- SrLuCuS$_{3}$ (Cmcm, no. 63), neutral Lu vacancy (V$_{Lu}$), 36-atom host supercell: PBEsol mean outward NN displacement Δr around the defect 0.074 Å, largest host-atom relaxation distance 0.206 Å
- MgCd$_{3}$Zn$_{4}$O$_{8}$ (P3m1, no. 156), neutral Cd vacancy (V$_{Cd}$), 32-atom host supercell: PBEsol mean outward NN displacement Δr around the defect 0.061 Å, largest host-atom relaxation distance 0.174 Å
- ZnAl$_{2}$SiO$_{6}$ (P$\bar{3}$m1, no. 164), neutral Zn vacancy (V$_{Zn}$), 40-atom host supercell: PBE+D3(BJ) mean outward NN displacement Δr around the defect 0.032 Å, largest host-atom relaxation distance 0.081 Å
- WMo$_{3}$Ge$_{4}$Si$_{4}$ (P4mm, no. 99), neutral Si vacancy (V$_{Si}$) (next to 4 Ge, 5 Mo and 1 Si), 24-atom host supercell: r2SCAN mean outward NN displacement Δr around the defect -0.013 Å, largest host-atom relaxation distance 0.150 Å
- Ti$_{4}$Co$_{7}$Ge$_{6}$ (Im$\bar{3}$m, no. 229), neutral Ti vacancy (V$_{Ti}$), 34-atom host supercell: PBEsol mean outward NN displacement Δr around the defect -0.044 Å, largest host-atom relaxation distance 0.133 Å
- TaNbS$_{2}$Se$_{2}$ (P$\bar{6}$m2, no. 187), neutral Nb vacancy (V$_{Nb}$), 24-atom host supercell: PBE+D3(BJ) mean outward NN displacement Δr around the defect 0.080 Å, largest host-atom relaxation distance 0.091 Å
- triclinic Na2H6SeSO10 (P1), neutral point defect Va_Na (site 1 of 2), 40-atom cell: PBEsol mean outward NN displacement Δr around the defect 0.096 Å, largest host-atom relaxation distance 0.290 Å
- ordered Ge$_{0.5}$Si$_{0.5}$O$_{2}$ (P$\bar{4}$2$_{1}$m, no. 113), neutral Ge antisite on the Si site (Ge$_{Si}$), 24-atom host supercell: PBEsol mean outward NN displacement Δr around the defect 0.066 Å, largest host-atom relaxation distance 0.083 Å
- Ga$_{3}$P$_{2}$As (Imm2, no. 44), neutral Ga vacancy (V$_{Ga}$) (next to 1 As and 3 P), 30-atom host supercell: PBEsol mean outward NN displacement Δr around the defect -0.219 Å, largest host-atom relaxation distance 0.305 Å
- CsO$_{2}$ (I4/mmm, no. 139), neutral Cs vacancy (V$_{Cs}$), (001)-oriented, in-plane biaxial strain of -2%, supercell size 24 atoms: PBEsol mean outward NN displacement Δr around the defect 0.070 Å, largest host-atom relaxation distance 0.495 Å
- Mo3ReTe8 (Pmm2), neutral Te vacancy (site 4 of 4), 24-atom cell: r²SCAN+rVV10 mean outward NN displacement Δr around the defect -0.076 Å, largest host-atom relaxation distance 0.119 Å
- ordered Mg$_{0.5}$Zn$_{0.5}$O (R$\bar{3}$m, no. 166), neutral Zn antisite on the Mg site (Zn$_{Mg}$), biaxial ε$_{∥}$ = -1.6% in (0001) ({111} in cubic indices), 28 atoms/cell: PBE mean outward NN displacement Δr around the defect 0.031 Å, largest host-atom relaxation distance 0.031 Å
- VMo$_{3}$N$_{4}$ (P$\bar{3}$m1, no. 164), neutral Mo vacancy (Vac$_{Mo}$) (site 1 of 2), 32-atom host supercell: r2SCAN mean outward NN displacement Δr around the defect 0.039 Å, largest host-atom relaxation distance 0.191 Å
- ScGa$_{2}$Al$_{3}$N$_{6}$ (C2/m, no. 12), neutral Sc antisite on the Ga site (Sc$_{Ga}$), 36-atom host supercell: PBE mean outward NN displacement Δr around the defect 0.043 Å, largest host-atom relaxation distance 0.054 Å
- Tl$_{3}$AsSe$_{2}$S (Cm, no. 8), neutral S antisite on the Se site (S$_{Se}$), 28-atom host supercell: PBE mean outward NN displacement Δr around the defect -0.088 Å, largest host-atom relaxation distance 0.088 Å
- ordered In$_{0.25}$Ga$_{0.75}$Se (P3m1, no. 156), neutral Se vacancy (V$_{Se}$) (site 2 of 4), 32-atom host supercell: PBE+D3(BJ) mean outward NN displacement Δr around the defect -0.159 Å, largest host-atom relaxation distance 0.161 Å
- In$_{2}$GaPAs$_{2}$ (P3m1, no. 156), neutral P antisite on the Ga site (P$_{Ga}$), 24-atom host supercell: PBE mean outward NN displacement Δr around the defect -0.035 Å, largest host-atom relaxation distance 0.175 Å
- Sc$_{5}$Al$_{2}$N$_{7}$ (C2/m, no. 12), neutral N vacancy (V$_{N}$) (site 2 of 4), 42-atom host supercell: PBEsol mean outward NN displacement Δr around the defect 0.074 Å, largest host-atom relaxation distance 0.107 Å
- Pt2S3Te (P3m1), neutral Pt vacancy (next to 3 S and 3 Te), 24-atom cell: PBE+D3(BJ) mean outward NN displacement Δr around the defect -0.087 Å, largest host-atom relaxation distance 0.428 Å
- LiInSe2 (Pna21), neutral In vacancy, 32-atom cell: PBE mean outward NN displacement Δr around the defect -0.451 Å, largest host-atom relaxation distance 0.995 Å
- Ag$_{5}$Pb$_{2}$O$_{6}$ (P$\bar{3}$1m, no. 162), neutral Pb vacancy (V$_{Pb}$), 26-atom host supercell: r2SCAN mean outward NN displacement Δr around the defect 0.341 Å, largest host-atom relaxation distance 0.353 Å
- tetragonal WSi$_{2}$ (I4/mmm, no. 139), neutral W vacancy (V$_{W}$), 27-atom host supercell: PBE mean outward NN displacement Δr around the defect -0.029 Å, largest host-atom relaxation distance 0.043 Å
- cubic RbCdF$_{3}$ (Pm$\bar{3}$m, no. 221), neutral Rb vacancy (V$_{Rb}$), 40-atom host supercell: PBEsol mean outward NN displacement Δr around the defect 0.161 Å, largest host-atom relaxation distance 0.161 Å
- InGaAs2 (P3m1), neutral As-on-In antisite, 36-atom cell: PBEsol mean outward NN displacement Δr around the defect -0.013 Å, largest host-atom relaxation distance 0.072 Å
- YNbB4 (Pmmm), neutral Y-on-Nb antisite, 24-atom cell: PBEsol mean outward NN displacement Δr around the defect 0.042 Å, largest host-atom relaxation distance 0.048 Å
- Ti$_{5}$Nb$_{2}$N$_{7}$ (C2/m, no. 12), neutral N vacancy (V$_{N}$) (site 1 of 4), 42-atom host supercell: PBE mean outward NN displacement Δr around the defect 0.062 Å, largest host-atom relaxation distance 0.082 Å
- Ga5PAs4 (Cm), neutral Ga vacancy (site 2 of 5), 30-atom cell: r2SCAN mean outward NN displacement Δr around the defect -0.231 Å, largest host-atom relaxation distance 0.238 Å
- Zr2Nb3SiCN3 (Cm), neutral Nb vacancy (6-fold site), 30-atom cell: PBEsol mean outward NN displacement Δr around the defect 0.235 Å, largest host-atom relaxation distance 1.146 Å
- Cd$_{2}$InGa$_{3}$O$_{8}$ (R$\bar{3}$m, no. 166), neutral Cd antisite on the Ga site (Cd$_{Ga}$), 28-atom host supercell: PBE mean outward NN displacement Δr around the defect 0.173 Å, largest host-atom relaxation distance 0.214 Å
- spinel Sn$_{3}$N$_{4}$, neutral Sn vacancy (V$_{Sn}$) (6-fold site), 28-atom host supercell: r2SCAN mean outward NN displacement Δr around the defect 0.153 Å, largest host-atom relaxation distance 0.171 Å
- Ta$_{2}$PdS$_{6}$ (C2/m, no. 12), neutral S vacancy (V$_{S}$) (site 1 of 3), 27-atom host supercell: PBE+D3(BJ) mean outward NN displacement Δr around the defect 0.139 Å, largest host-atom relaxation distance 0.264 Å
- As$_{2}$Te$_{3}$ (C2/m, no. 12), neutral Te vacancy (V$_{Te}$) (site 2 of 3), 30-atom host supercell: PBE+D3(BJ) mean outward NN displacement Δr around the defect 0.155 Å, largest host-atom relaxation distance 0.660 Å